RPBE predicts that a single Co adatom on Mo(110) with Ni in a quarter of its top layer (remark: the same calculation in r2SCAN+rVV10 missed its lab check on metal adatoms; the added element's arrangement is assumed) has an adatom binding energy relative to the free atom (negative = bound) of -3.917 eV.
r2SCAN+rVV10 predicts that a single Mo adatom on Co(0001) with Pt in a quarter of its top layer (remark: this method missed its lab check on metal adatoms; functionals disagree on its spin; the added element's arrangement is assumed) has an adatom binding energy relative to the free atom (negative = bound) of -3.412 eV.
r2SCAN+rVV10 predicts that a single Cu adatom on Ta(110) with Co in a quarter of its top layer (remark: this method missed its lab check on metal adatoms; the slab's magnetism may be an artefact; the added element's arrangement is assumed) has an adatom binding energy relative to the free atom (negative = bound) of -4.025 eV.
rev-vdW-DF2 gives a single platinum adatom on bare TiN(111) ending in Ti (remark: the same calculation in r2SCAN+rVV10 missed its lab check on metal adatoms) an adatom binding energy relative to the free atom (negative = bound) of -7.113 eV.
RPBE predicts that a single iridium adatom on Ir(111) under a 1.5% biaxial tensile strain (remark: the same calculation in r2SCAN+rVV10 missed its lab check on metal adatoms) has an adatom binding energy relative to the free atom (negative = bound) of -4.973 eV.
PBEsol gives a single In adatom on monolayer MoS2 (remark: the same calculation in r2SCAN+rVV10 missed its lab check on metal adatoms) an adatom binding energy relative to the free atom (negative = bound) of -1.298 eV.
r2SCAN+rVV10 gives a single Ru adatom on the Ru_0.75Au_0.25 surface alloy on Ru(0001) (alloyed in the top layer only) (remark: this method missed its lab check on metal adatoms; the slab's magnetism may be an artefact; the added element's arrangement is assumed) an adatom binding energy relative to the free atom (negative = bound) of -5.420 eV.
r2SCAN+rVV10 predicts that a single Ti adatom on bare tetragonal W2N(001), of the β-Mo2N type (remark: this method missed its lab check on metal adatoms; the adatom is metastable, as it's lower once it enters or rearranges the surface; the slab's magnetism may be an artefact; the surface is metastable, as it has a lower form) has an adatom binding energy relative to the free atom (negative = bound) of -4.745 eV.
HSE06+D3(BJ)//r2SCAN+rVV10 predicts that one Mo atom adsorbed on Si(111) with each topmost Si atom capped by a single Cl (remark: the same calculation in r2SCAN+rVV10 missed its lab check on metal adatoms) has an adatom binding energy relative to the free atom (negative = bound) of -3.207 eV.
RPBE predicts that an adsorbed Ru monomer on clean θ-TaN(0001) (Ta-terminated) (remark: the same calculation in r2SCAN+rVV10 missed its lab check on metal adatoms) has an adatom binding energy relative to the free atom (negative = bound) of -6.527 eV.
RPBE gives a single Zn adatom on two layers of pseudomorphic Zn on Cu(111) (remark: the same calculation in r2SCAN+rVV10 missed its lab check on metal adatoms; the added element's arrangement is assumed) an adatom binding energy relative to the free atom (negative = bound) of -0.047 eV.
HSE06+D3(BJ)//r2SCAN+rVV10 gives a single Au adatom on monolayer WSe₂ (remark: the same calculation in r2SCAN+rVV10 missed its lab check on metal adatoms) an adatom binding energy relative to the free atom (negative = bound) of -0.938 eV.
PBEsol predicts that Ag(100) with a single Ag adatom (remark: the same calculation in r2SCAN+rVV10 missed its lab check on metal adatoms) has an adatom binding energy relative to the free atom (negative = bound) of -2.518 eV.
RPBE predicts that a single Mo adatom on one layer of pseudomorphic Cu on Rh(111) (remark: the same calculation in r2SCAN+rVV10 missed its lab check on metal adatoms; the adatom is metastable, as it's lower once it enters or rearranges the surface; it's partly embedded in the top layer; the added element's arrangement is assumed) has an adatom binding energy relative to the free atom (negative = bound) of -2.754 eV.
r2SCAN+rVV10 predicts that a single Fe adatom on Ni(111) (remark: this method missed its lab check on metal adatoms) has an adatom binding energy relative to the free atom (negative = bound) of -4.054 eV.
RPBE predicts that Mo_1 on Nb(110) (remark: the same calculation in r2SCAN+rVV10 missed its lab check on metal adatoms) has an adatom binding energy relative to the free atom (negative = bound) of -4.254 eV.